{"compound": "cadmium tin phosphide chalcopyrite", "system": "Sc substituting for Cd, 1 in 8", "method": "LDA", "remark": "doubtful", "total spin magnetic moment of the cell [Bohr magnetons]": 0.315, "max. atomic spin moment ms [Bohr magnetons]": 0.092}
{"compound": "Ga2BN3", "space_group": "Imm2", "system": "(100)-oriented surface, 8.8 Å film", "method": "vdW-DF2", "electron affinity (EA) [eV]": 3.8}
{"compound": "Zr6NO", "space_group": "P-31c", "system": "F substituting for O, 1 in 4", "method": "r2SCAN", "ΔE_sub [eV]": 1.7}
{"compound": "AlCr3Zn2Se8", "space_group": "R-3m", "system": "neutral Cr self-interstitial, 28-atom cell, from the pure elements", "method": "HSE06", "remark": "doubtful: it includes the strain energy of another functional's geometry", "defect formation energy [eV]": 1.5}
{"compound": "NbLaBa2O6", "space_group": "C2/m", "system": "P substituting for O (5-fold site), 1 in 24", "method": "HSE06", "unit cell dimension a [Å]": 10.54, "b [Å]": 6.051, "length of lattice vector c [Å]": 6.177, "⟨dNN⟩ at the dopant site [Å]": 2.541, "volume change per atom [%]": 3.415}
{"compound": "SnSi11", "space_group": "C222", "system": "neutral Sn-on-Si antisite defect (site 2 of 5), 48-atom cell, Si-rich", "method": "HSE06", "remark": "doubtful: it includes the strain energy of another functional's geometry", "defect formation energy [eV]": -0.1}
{"compound": "GaAu6Mg5", "space_group": "Immm", "system": "(001)-oriented surface, 13.9 Å film", "method": "MVS", "calculated bandgap energy [eV]": 0.0}
{"compound": "Cu3AsSe4", "space_group": "Pmn21", "system": "(010)-oriented surface, 13.4 Å film", "method": "r2SCAN", "mean nearest-neighbour distance [Å]": 2.369, "distance between the top and bottom atomic planes of the slab [Å]": 11.80, "minimum interatomic distance [Å]": 2.290}
{"compound": "Sn3Nb2Zr3", "space_group": "P63/mcm", "system": "neutral Nb vacancy, 32-atom cell", "method": "HSE06", "density of states within about 0.4 eV of the Fermi energy [states/eV per atom]": 0.506}
{"compound": "EuGa2Al2", "space_group": "I4/mmm", "system": "(100) surface, 4.2 Å film", "method": "PBEsol", "vacuum work function [eV]": 4.1}
{"compound": "Ni5Si", "space_group": "P-62m", "system": "(10-10)-oriented surface, 3.7 Å film", "method": "r2SCAN+rVV10", "density of states within about 0.2 eV of the Fermi energy [states/eV per atom]": 0.785, "spin polarisation in the vicinity of the Fermi level [%]": -51.18, "max. atomic spin moment ms [Bohr magnetons]": 0.606}
{"compound": "InCuPdHf", "space_group": "F-43m", "method": "HSE06", "calculated bandgap energy [eV]": 0.0}